Formula & Method & Remark & Base-10 logarithm of an upper limit to the limiting high-pressure rate constant k$_{∞}$ in cm³ molecule⁻¹ s⁻¹ at 100 °C & Base-10 logarithm of an upper limit to the limiting high-pressure rate constant k$_{∞}$ in cm³ molecule⁻¹ s⁻¹ at 200 °C & Base-10 logarithm of an upper limit to the limiting high-pressure rate constant k$_{∞}$ in cm³ molecule⁻¹ s⁻¹ at 300 °C & Base-10 logarithm of an upper limit to the limiting high-pressure rate constant k$_{∞}$ in cm³ molecule⁻¹ s⁻¹ at 400 °C \\
\hline
bimolecular gas-phase abstraction step NH$_{2}$ + RhH(PF$_{3}$)$_{4}$ → NH$_{3}$ + Rh(PF$_{3}$)$_{4}$ & collision theory for hard spheres 5 Å across & not checked against measurements; no saddle was found, and the real rate may be far lower & -9.3 & -9.2 & -9.2 & -9.1 \\
the gas-phase ligand exchange HfF4 + In(CH3)3 → Hf(CH3)F3 + In(CH3)2F & collision-limit rate theory on PW6B95-D3(BJ)//ωB97X-D3(BJ) & not checked against measurements; no saddle was found, and the real rate may be far lower & -21.7 & -18.9 & -17.2 & -15.9 \\
gas-phase ligand exchange In(CH3)3 + Al(N(CH3)2)3 → In(N(CH3)2)(CH3)2 + Al(N(CH3)2)2(CH3) & collision-limit rate theory on r2SCAN-D4//ωB97X-D3(BJ) & not checked against measurements; no saddle was found, and the real rate may be far lower; the pair may be trapped as a complex & -13.8 & -12.7 & -12.1 & -11.6 \\
gas-phase ligand-exchange reaction TaH$_{2}$Br$_{3}$ + BH$_{3}$ → TaH$_{3}$Br$_{2}$ + BH$_{2}$Br & collision-limit rate theory on ωB97M-V//ωB97X-D3(BJ) & not checked against measurements; no saddle was found, and the real rate may be far lower; the pair may be trapped as a complex & -16.3 & -14.4 & -13.2 & -12.4 \\